- AgSnBi (100) (#107), 8.4 Å thick: HSE06 calculated electronic band gap 0.00 eV